Computed values

Ge2Hg3MgSe8 (space group C2)
functional: DFT-PBE
energy relative to the composition-weighted average of Hg2GeSe4 and Mg2GeSe4 in their I-4 forms: 0.283 meV/atom